First-principles data

[r2SCAN meta-GGA] Sr2MgIr4Ge3 (space group P-4m2): calculated VBM–CBM gap = 0.00 eV
[r2SCAN+rVV10] C12H14N2OS (space group P-1, triclinic): calculated VBM–CBM gap = 3.31 eV